Calculated properties

| formula | space group | system | method | result |
|---|---|---|---|---|
| InGa4P2N2Sb | Cm | P = 7.5 GPa | PET-OMAD-S (machine-learned potential) | volume per atom 17.0 Å³/atom |
| Sb2Se2S | R3m | - | vdW-DF-cx | elastic stiffness constant C33 50.04 GPa; elastic stiffness constant C44 35.04 GPa; νH 0.241 |
| HgPbSTe | R3m | - | DFT-HSE06 | computed Eg (direct) 0.793 eV; reciprocal of the direction-averaged inverse hole effective mass 0.465 m0 |
| AuCl3 | P21/c | at 8 GPa | DD-r²SCANH | computed Eg 1.87 eV |